DFT results

compound; space group; case; method; remark; result
lone Sn adatom at a step of Rh(100) whose edge runs along a close-packed row; -; -; transition-state theory on RPBE with PBEsol's prefactor; the same calculation in r2SCAN+rVV10 missed its lab check on barriers; "rate per path of hopping on the terrace (25 °C) 48 s⁻¹; rate per path of hopping on the terrace (100 °C) 7000 s⁻¹; rate per path of hopping on the terrace (250 °C) 2e+06 s⁻¹; rate per path of hopping on the terrace (400 °C) 4.7e+07 s⁻¹"
O/Mo(110) (2×1), 0.5 ML in threefold hollow sites; -; "band of the Si-O stretch of O bonded to three Mo and Si (mixed with the symmetric Mo-O stretch of O bonded to three Mo and Si; one mode per cell) at the reacting site after the step SiMe3(NMe2) → SiMe3* + NMe2*, simulation cell of 1.1 nm²"; r²SCAN+rVV10; "not checked against measurements; the product may have lower forms"; infrared intensity (per cell, field normal to the surface) 73 km/mol
Ta; Im-3m, no. 229; Zr_Ta at the 71° mixed 1/2⟨111⟩ dislocation, 1/2⟨111⟩(110) slip system, dislocation line along ⟨111⟩, one defect every 8.5 Å along the dislocation; RPBE on PBEsol geometries; the same calculation in r2SCAN missed its lab check; binding energy to the dislocation (positive if they attract) 0.52 eV
W(100) without adsorbates; -; one impact of a neutral 25 eV He atom, incidence: normal, impact parameters: 1.21 Å and 1.58 Å (two first-layer W atoms), slab temperature: 0 K, depth origin: topmost host atom, positive downward; r²SCAN molecular dynamics; "the slab is thin for this impact; one trajectory, not a mean"; "depth of the projectile (at 12.8 fs) 0.56 Å; depth of the projectile (at 15.2 fs) 1.19 Å; depth of the projectile (at 54.7 fs) 8.28 Å; depth of the projectile (at 69.3 fs) 7.34 Å; depth of the projectile (at 106.1 fs) 9.18 Å; depth of the projectile (at 210.7 fs) 8.88 Å"
the gas-phase ligand exchange MoCp2Cl2 + BH3 → MoHCp2Cl + BH2Cl; -; -; PBE0-D3(BJ)//ωB97X-D3(BJ); not checked against measurements; activation enthalpy at 298 K (from separated reactants, singlet path) 31.4 kJ/mol
gaseous InH3(AsH3); -; name: (arsine)trihydridoindium; B2GP-PLYP-D3(BJ)//ωB97X-D3(BJ); not checked against measurements; "adiabatic electron affinity (the anion is rearranged) 0.44 eV; anion vertical detachment energy (the anion is rearranged) 2.33 eV"
clean Al(111) single-crystal surface; -; ordered monolayer of the alkyne C6H10 (R-C≡CH → RCC* + ½ H2, R = butyl), 4.15 molecules/nm², 2 per cell; r²SCAN+rVV10 on rev-vdW-DF2 geometries; "not checked against measurements; a thicker slab binds a little more weakly"; reaction energy per molecule (from the uncoated surface and the gas, negative if favourable) -0.75 eV
S_O substitutional defect near the interface of amorphous HfO2 on 1L MoS2; -; within a-HfO2, 5.5 Å beyond interface 2, first shell of 3 Hf; r²SCAN+rVV10; "one site in one model; shallow levels aren't counted; a more oxidized form may be more stable; its depth differs with its charge"; "stable charge with the Fermi level at the VBM of monolayer MoS2 4 e; stable charge with the Fermi level at the CBM of monolayer MoS2 0.00 e"
bare GaN(10-10) surface; -; ordered monolayer of the thiol C11H22S (R-SH → RS* + H*, R = undec-10-enyl, H* on a surface anion), 2.43 molecules/nm², 2 per cell; optB88-vdW on rev-vdW-DF2 geometries; "this kind of calculation missed its lab check; such changes were mostly too negative"; change in work function on coating (the step in the vacuum level, with no band bending) -0.69 eV
Si(100)-(2×1), with one H on each dimer atom; -; reaction Si-H* + AlEt3 → Si-Et* + AlHEt2 (ligand's swap with surface hydrogen), 1.18 nm² cell; r²SCAN+rVV10; -; "Si-C distance at the transition state (a bond that the reaction forms) 2.52 Å; Al-H distance at the transition state (a bond that the reaction forms) 1.70 Å; Si-H distance at the transition state (a bond that the reaction breaks) 1.66 Å; Al-C distance at the transition state (a bond that the reaction breaks) 2.08 Å"
CH3NH2* → CH2NH2* + H* step on the (101) face of Al/Cu-terminated θ-CuAl2; -; -; harmonic transition-state theory on r²SCAN+rVV10//rev-vdW-DF2; the same calculation in rev-vdW-DF2 missed its lab check on barriers; "log10 of the forward rate constant in s⁻¹ (200 °C) -3.1; log10 of the forward rate constant in s⁻¹ (300 °C) -0.5; log10 of the forward rate constant in s⁻¹ (400 °C) 1.4; log10 of the backward rate constant in s⁻¹ (300 °C, per site at unit coverages) 1.3; log10 of the reaction probability per collision from the gas (300 °C) -6.7"
amorphous SiO2 with one OH group to six Si (modelled as Si36O75H6); -; reaction Si-OH + HBr → Si-Br + H2O of one molecule with one Si-OH bond, at one 1.61 Å bond picked as typical, with the attacked Si bonded to 4 O, and the leaving O to 1 H and 1 Si at an angle of 120° to the bond; PBE0-D3(BJ) on r²SCAN+rVV10 geometries; "the same calculation in r2SCAN+rVV10 missed its lab check on reaction energies; the glass is a bond-switching model"; reaction energy (from the free gas and the empty glass, with the by-product removed to the gas, negative if favourable) 0.31 eV
β-Si3N4; -; Mg–Si complex (Mg(Si)–Si(N)), most favourable atomic arrangement for each defect charge; DD-r²SCAN; not checked against measurements; "lowest principal value of the elastic dipole (positive if it expands the crystal) (charge +1, Fermi level at the valence band top) -5.8 eV; middle principal value of the elastic dipole (positive if it expands the crystal) (charge +1, Fermi level at the valence band top) 4.0 eV; highest principal value of the elastic dipole (positive if it expands the crystal) (charge +1, Fermi level at the valence band top) 13.4 eV"
CuAu-I ordered InGaAs2; P-4m2; Te on As's site next to a vacancy of Ga, an ordered alloy, in its lowest form at each charge; r2SCAN meta-GGA; not checked against measurements; "lowest principal value of the elastic dipole (positive if it expands the crystal) (charge -2, Fermi level at the valence band top) -2.7 eV; middle principal value of the elastic dipole (positive if it expands the crystal) (charge -2, Fermi level at the valence band top) -2.4 eV; highest principal value of the elastic dipole (positive if it expands the crystal) (charge -2, Fermi level at the valence band top) 0.6 eV"
InGaZnO4; P2/m; Mg on Zn's site next to Zn on Ga's site, with its cations ordered, net spin 1 μB at charge 0 and 0 μB at charge -1; DD-r²SCAN + one-dimensional multiphonon theory with HSE06 coupling; "the carrier changes its orbital on the way; other routes probably dominate; such values missed their lab check badly, and real capture can be far faster"; direct multiphonon capture cross-section at 300 K (electron capture at charge 0) 6.2e-23 cm²
amorphous oxide of In and Zn in the atomic ratio 1:1; -; "O atom (bonded to 2 In and 1 Zn; 3.48 Å from the defect) at an O vacancy (charge 0; the missing O was bonded to 1 In and 3 Zn; nearest metals In at 1.5 Å, Zn at 1.9 Å, Zn at 2.2 Å, Zn at 2.9 Å and Zn at 3.3 Å)"; HSE06 on r²SCAN geometries; "such values missed their lab check; a learned potential made the glass"; quadrupole coupling C_Q of ¹⁷O 5.39 MHz
hydroxylated (101) face of α-cristobalite SiO2 with 4.9 OH nm⁻² present as single silanols; -; "band of the O-H stretch of weakly hydrogen-bonded OH bonded to Si (the higher in wavenumber of 2 such; 2 modes per cell) at the reacting site before the step O-H* + BCl3 → O-BCl2* + HCl, simulation cell of 1.6 nm²"; rev-vdW-DF2; not checked against measurements; infrared intensity (per cell, field normal to the surface) 6.0 km/mol
As2Se3 with an amorphous structure; -; one H2O molecule, one amorphous cell, at the diffusion path's bottleneck, nearest atom 2.18 Å from its center in the gas-free matrix, minimum penetrant–matrix distance H–Se 2.22 Å; transition-state theory on r²SCAN+rVV10; "not checked against measurements; a learned potential made the glass; a lower path may be missing; uncertain by an order of magnitude or more; a real film may be far more permeable"; "log10 of the permeability in mol/(m s Pa) (that cell's, dilute gas, 200 °C) -18.9; log10 of the permeability in mol/(m s Pa) (that cell's, dilute gas, 400 °C) -17.8"
(111) surface of TiN with a full NH overlayer where the next nitrogen layer would lie; -; "surface N atom (bonded to H and 3 Ti, and to Al of the adsorbate; donating an H bond to N; 0.2 Å above the adsorbate-free surface's top heavy atom) beside intact adsorbed AlEt3, coverage = 1.08/nm2"; RPBE ΔSCF on r²SCAN+rVV10 geometries; "its lab check passed, but had no case like this; an idealized termination"; "core-level N 1s binding energy (from the Fermi level, calibrated to one measured line) 396.89 eV; core-level N 1s binding-energy shift (relative to the substrate's own line) -0.33 eV"
elementary step NH3(ads) + I(ads) → NH2(ads) + HI(ads) on D023-ZrAl3(110) (Al termination); -; -; harmonic transition-state theory on optB88-vdW//rev-vdW-DF2; the same calculation in rev-vdW-DF2 missed its lab check on barriers; "log10 of the forward rate constant in s⁻¹ (200 °C, per site at unit coverages) -6.4; log10 of the forward rate constant in s⁻¹ (300 °C, per site at unit coverages) -3.2; log10 of the forward rate constant in s⁻¹ (400 °C, per site at unit coverages) -0.9; log10 of the backward rate constant in s⁻¹ (300 °C, per site at unit coverages) 4.7"
reactant complex for gas-phase oxidative addition of CH3OH to RhCl(PF3) to give RhH(CH3O)Cl(PF3); -; 2S+1 = 3; PBE0-D3(BJ)//ωB97X-D3(BJ); not checked against measurements; enthalpy at 298 K relative to the separated reactants -65.3 kJ/mol
monoclinic HfO2; P21/c, no. 14; Ca–N complex (Ca(Hf)–N(O)), charge -2, spin 1/2, on the O site with 4 Hf at a mean 2.20 Å, about C1 symmetry, nucleus: O with 4 Hf at 2.11 to 2.30 Å, 2.6 Å from the atom with the most spin; DD-PBE0 on HSE06 geometries; -; "isotropic ¹⁷O hyperfine coupling a -12.1 MHz; axial ¹⁷O hyperfine coupling b (A∥ = a + 2b) -4.63 MHz; net spin on the atom (in its Voronoi cell) 0.026 electrons"
amorphous multicomponent oxide with In, Ga and Zn cations in a mole ratio of 1:4:1; -; O atom (bonded to 2 In and 2 Ga at 1.89 to 2.47 Å), quenched sample no. 8, free of defects; LAK on r²SCAN geometries; "such values missed their lab check; a learned potential made the glass"; quadrupole coupling C_Q of ¹⁷O 3.68 MHz
polar orthorhombic (Pca21) HfO2 with Si on 6.25% of the cation sites and Ti on 6.25% of the cation sites; -; stress-free, one quasi-random Hf28Si2Ti2O64 cell, single domain, axis 1 the long one and 3 along the polarization as counted from fluorite; r²SCAN+rVV10; "not checked against measurements; the polar phase is strongly distorted"; piezoelectric constant d33,f of a clamped film (along c) -7.40 pm/V
amorphous In-Ga-Zn oxide (In:Ga:Zn = 1:1:4); -; "O atom (neighbours Zn at 1.88 Å (which has 3 O), Zn at 1.99 Å (4 O), In at 2.22 Å (5 O), In at 2.39 Å (6 O); 2.98 Å from the defect) at an O vacancy (charge +2; the missing O was bonded to 1 Ga and 2 Zn; nearest metals Zn at 2.1 Å, Zn at 2.3 Å, Ga at 2.9 Å, Zn at 3.1 Å and Zn at 3.2 Å)"; r²SCAN with half a core hole; "such values missed their lab check; a learned potential made the glass"; "shift of the onset of the O K-edge absorption (relative to the same atom without the defect) 0.08 eV; shift of the centroid of the O K-edge absorption (relative to the same atom without the defect) 0.08 eV"
gas-phase protolysis Mo((CH3)3CN)2Cl2 + HI → Mo((CH3)3CN)2ClI + HCl; -; -; PBE0-D3(BJ)//ωB97X-D3(BJ); the same calculation in ωB97M-V missed its lab check on transition metals' reaction enthalpies; reaction enthalpy at 298 K -10.3 kJ/mol
SiOₓ (amorphous, x = 1.5, cell formula Si44O66); -; reaction Si-O + HCl → Si-Cl + H-O of one molecule with one Si-O bond, at one Si–O bond (1.66 Å) chosen for its low-lying transition state, where the attacked Si has 2 O and 2 Si neighbors and the leaving O has 2 Si neighbors and a bond angle of 145°; rev-vdW-DF2 on r²SCAN+rVV10 geometries; "the same calculation in r2SCAN+rVV10 missed its lab check on reaction energies; the glass is a bond-switching model"; reaction energy (from the free gas and the empty glass, negative if favourable) -0.11 eV
hydroxylated (0001) surface of α-Al2O3 with a bridging OH density of 15.3 nm⁻²; -; "surface Al atom (bonded to 5 O; 1.4 Å below the adsorbate-free surface's top heavy atom) beside intact adsorbed NbCl5, coverage = 0.73/nm2"; r²SCAN on r²SCAN+rVV10 geometries; a bond of the surface opens; "Bader charge of Al (ground state) 2.50 e; Bader charge of Al (with the core hole, counting its charge) 2.96 e"
Mg substituting for Al at the Σ3 (112)[1-10] symmetric tilt grain boundary in CsCl-type IrAl; -; one solute atom per 0.88 nm²; r2SCAN meta-GGA; not checked against measurements; "Rice-Wang change in the work of separation per solute atom (negative if embrittling) (solute at its most stable site on either fracture surface) 0.17 eV; change in the work of separation per area (solute at its most stable site on either fracture surface) 0.03 J/m²; free-surface segregation energy from a substitutional site in bulk IrAl (negative if bound) (solute at its most stable site on either fracture surface) 0.25 eV"
CH3* scission to CH2* + H* on Si-terminated PtSi (011) (axis convention b < a < c) precovered by 15.8 Si nm⁻²; -; A = 1.58 nm²; rev-vdW-DF2; "this method missed its lab check on clean surfaces' barriers; the surface itself rearranges; the layer rearranges into a lower form than its reference; the barrier may be too high, as the path starts above the reactants' lowest state; the search may have missed a lower arrangement of the layer"; activation barrier from the adsorbed reactant 2.27 eV
zinc-blende GaSb; F-43m, no. 216; Ba incorporated on the Ga sublattice (Ba(Ga)), Δμ_i = 0 for all elements, relative to the elemental phases; HSE06 hybrid DFT; "an unsure finite-size correction; not converged with the cell's size; not checked against measurements"; "formation energy with Fermi level in mid gap 1.16 eV; most stable charge with Fermi level in mid gap -1 e; formation energy with Fermi level at valence band top (charge +1) 1.14 eV; formation energy with Fermi level at valence band top (charge 0) 1.31 eV; formation energy with Fermi level at valence band top (charge -1) 1.59 eV"
reaction Al(Me-amd)* → Al* + Me-amd* on Al-terminated Ni2Al3(10-11); -; Me-amd: N,N'-dimethylacetamidinate; r²SCAN+rVV10//rev-vdW-DF2; this method puts whole depositions too far uphill; reaction energy (each species adsorbed separately) -0.49 eV